Calculated properties

formula  symmetry  theory  ρ × λ (worst axis) [×10⁻¹⁶ Ω m²]
monoclinic Y6NiTe5  #12  r2SCAN+rVV10  91.6